DFT results

compound & system & method & remark & transition level ε(1−/1+) measured down from the CBM [eV] \\
\hline
nitrogen substituting for oxygen in amorphous InGaZnO₄ with a low density of 5.53 g/cm³ & at an O site originally bonded to Ga at 1.86 Å, Zn at 1.96 Å, In at 2.11 Å & HSE06 & a learned potential made the glass; not checked against measurements, and a related check on crystals missed; the RPA puts such levels lower in energy; one site in one model & 0.87 \\